crystal	space group	case	functional	remark	result
cubic Mo	Im3̄m, No. 229	freestanding 1.78 nm thick membrane with (110) surface orientation, made, slab of 8 atomic layers, ordered H adlayer (7.1 atoms/nm²) on the top surface	DFT (r2SCAN)	this method missed its lab check on elements' work functions	work function Φ averaged over both faces 4.57 eV
Cu	Fm-3m	free-standing 0.99 nm diameter [111] nanowire, 42 atoms per repeat	DFT (r2SCAN)	this method missed its lab check on elements' work functions	work function Φ 4.28 eV
an adlayer of CH3C on Rh(111)	-	1.01 nm² cell	rev-vdW-DF2	-	eΦ at an adsorbate coverage of 8.9 per nm² 3.32 eV; adsorbate Bader charge, averaged over the adlayer, at 8.9 adsorbates/nm² -0.24 e; eΦ at an adsorbate coverage of 9.9 per nm² 3.18 eV; adsorbate Bader charge, averaged over the adlayer, at 9.9 adsorbates/nm² -0.25 e
initially bare Ru(0001), after adsorbing 1.3 S per nm²	-	0.76 nm² cell	RPBE//r2SCAN+rVV10	r2SCAN+rVV10 missed its lab check on level shifts	WF 4.86 eV; shift in work function (ΔΦ) caused by the surface modification 0.06 eV